First-principles data

At the PBE0-D3(BJ)//ωB97X-D3(BJ) level, the gas-phase dissociative electron attachment e⁻ + InF3(OMe2) → InF3⁻ + Me2O (remark: not checked against measurements) shows a thermodynamic threshold energy at 0 K of -1.38 eV.
At the PBE0-D3(BJ)//ωB97X-D3(BJ) level, the gas-phase dissociative electron attachment e⁻ + BH2(OiPr) → BH(OiPr) + H⁻ (remark: not checked against measurements) shows a thermodynamic threshold energy at 0 K of 3.66 eV.
According to ωB97M-V//ωB97X-D3(BJ), the gas-phase dissociative ionization e⁻ + Si(OH)2(OMe) → Si(OH)2 + OCH3⁺ (rearranged) + 2 e⁻ (remark: not checked against measurements) has a thermodynamic threshold energy at 0 K of 9.80 eV.
According to r²SCAN-D4//ωB97X-D3(BJ), neutral loss of NH3 on electron ionization of gaseous TaF5(NH3) (products: TaF5⁺ + NH3 + 2 e⁻) (remark: not checked against measurements) has a thermodynamic threshold energy at 0 K of 14.61 eV.
At the PBE0-D3(BJ)//ωB97X-D3(BJ) level, the gas-phase dissociative ionization e⁻ + SnMe(NH2)2 → SnMe(NH2) + NH2⁺ + 2 e⁻ (remark: not checked against measurements) shows a thermodynamic threshold energy at 0 K of 12.72 eV.
According to B2GP-PLYP-D3(BJ)//ωB97X-D3(BJ), the TeOCl + O⁻ channel of DEA to gaseous TeO2Cl (remark: not checked against measurements) has a thermodynamic threshold energy at 0 K of 0.85 eV.
According to B2GP-PLYP-D3(BJ)//ωB97X-D3(BJ), the gas-phase dissociative ionization e⁻ + AlHBr → AlBr⁺ + H + 2 e⁻ (remark: not checked against measurements) has a thermodynamic threshold energy at 0 K of 10.43 eV.
According to ωB97M-V//ωB97X-D3(BJ), the gas-phase dissociative electron attachment e⁻ + ZrMeCl2 → ZrCl2 + CH3⁻ (remark: not checked against measurements) has a thermodynamic threshold energy at 0 K of 3.12 eV.